formula  space group  functional  result
GeLa2O8Ru  C2  DFT-r2SCAN  electron density of states mass 5.4 m_e; effective density of conduction states at 300 K 3.1e+20 per cm³; distance to the next conduction band of its spin 0.11 eV; hole mass 6.9 m_e; hole density of states mass 7.8 m_e; effective density of valence states at 300 K 5.5e+20 per cm³
AgC2Cs  P42/mmc  DFT-r2SCAN  electron density of states mass 0.46 m_e; effective density of conduction states at 300 K 7.8e+18 per cm³; distance to the next conduction band 0.20 eV; hole mass 1.4 m_e; hole density of states mass 2.7 m_e; effective density of valence states at 300 K 1.1e+20 per cm³
Cl6HoLiNa2  R3  r²SCAN+rVV10  electron density of states mass 9.7 m_e; effective density of conduction states at 300 K 7.6e+20 per cm³; distance to the next conduction band 0.04 eV; hole mass 4.1 m_e; hole density of states mass 4.6 m_e; effective density of valence states at 300 K 2.5e+20 per cm³
Cs2LiNaTe2  Ibam  r²SCAN+rVV10  electron density of states mass 0.76 m_e; effective density of conduction states at 300 K 1.6e+19 per cm³; distance to the next conduction band 0.05 eV; hole mass 1.4 m_e; hole density of states mass 2.2 m_e; effective density of valence states at 300 K 8e+19 per cm³
BaCaSe4Sr2  P2/m  r²SCAN+rVV10  electron density of states mass 0.88 m_e; effective density of conduction states at 300 K 2.1e+19 per cm³; distance to the next conduction band 0.01 eV; hole mass 0.83 m_e; hole density of states mass 1.2 m_e; effective density of valence states at 300 K 3.4e+19 per cm³
CoRb3Rh2S6  C2/m  DFT-r2SCAN  electron density of states mass 1.8 m_e; effective density of conduction states at 300 K 6.3e+19 per cm³; distance to the next conduction band 0.17 eV; hole mass 1.5 m_e; hole density of states mass 5.6 m_e; effective density of valence states at 300 K 3.4e+20 per cm³
F7Fr2KMn2  I4/mmm  r²SCAN+U  electron density of states mass 0.43 m_e; effective density of conduction states at 300 K 7.1e+18 per cm³; distance to the next conduction band of its spin 1.10 eV; hole mass 36 m_e; hole density of states mass 24 m_e; effective density of valence states at 300 K 2.9e+21 per cm³
AlO6PbPu  P-31c  DFT-r2SCAN  electron density of states mass 12 m_e; effective density of conduction states at 300 K 1.1e+21 per cm³; distance to the next conduction band of its spin 0.00 eV; hole mass 1.6 m_e; hole density of states mass 2.5 m_e; effective density of valence states at 300 K 1e+20 per cm³